Simulation summary

- (0001) face of α-quartz SiO$_{2}$, 9.7 geminal silanols per nm², modified by replacing OH with Cl (0.7 per nm²), recoil ejection of SiCl(OH) from the surface, kick along the outward normal to the group SiCl(OH) as a whole, which has 2 Si-O bonds to the surface and whose Si lies 1.60 Å below the highest atom, 1.44 nm² cell at 0 K: RPBE on r²SCAN geometries (remark: not checked against measurements) frozen-atom removal energy (to take neutral SiCl(OH) far away with every atom frozen) 9.44 eV